Zr2Se3 (space group No. 148) / r2SCAN+rVV10 / compression modulus 72 GPa
ordered Ga0.2Al0.8P (space group No. 36) / DD-r2SCANH with spin-orbit coupling / DD-r2SCANH minimum direct gap minus fundamental gap 0.06 eV
K14Cu30Au15 (space group P4/mmm), wavelength: 633, thickness: 10 / PBEsol, from the optical spectrum / free-carrier plasma frequency ωp 3.69 eV
Y2ZrN3(01-12) surface (space group No. 164) / r²SCAN / vacuum work function 1.74 eV
CsKAs (space group No. 194) / r2SCAN+rVV10 / magnetic moment 0.00 μB/atom
Ca2CuOI6 (space group No. 12), ISPIN = 1 / r2SCAN+rVV10 / formation energy -1.13 eV atom⁻¹
Ge2Te3 (space group No. 166) / r2SCAN+rVV10, from the Fermi surface / average Drude plasma frequency 4.35 eV
YBiSe2 (space group No. 166) / r2SCAN+rVV10 / magnetic moment 0.00 μB/atom
Y2Bi4O8Te (space group P4/mmm) / r²SCAN / G 30 GPa / elastic modulus (E) 78 GPa
Rh6Sn5Bi(10-10) surface (space group No. 157) / r²SCAN / specific surface energy 1.31 J/m²
InGa2Se4 (space group No. 9) / r²SCAN / volume 27.8 Å³/atom
copper metavanadate (space group No. 2) / r2SCAN+U (remark: without LO-TO splitting) / highest-frequency Γ mode without LO–TO splitting 972 cm⁻¹